| Crystal | System | Theory | Remark | W 4f7/2 BE (vs. E<sub>F</sub>, calibrated to one measured line) [eV] | W 4f core-level shift (CLS) with respect to the mean line inside the electrode [eV] |
|---|---|---|---|---|---|
| W(110)/a-Al<sub>2</sub>O<sub>3</sub>/W(110) | W atom (bonded to 2 O at 2.18 to 2.45 Å and 8 W at 2.72 to 3.19 Å; in the electrode's outer plane) in a stack | LAK ΔSCF on r2SCAN geometries | atoms' shifts narrowly missed their lab check; one small model of the interface; the stack has a lower, rebuilt form | 31.42 | 0.25 |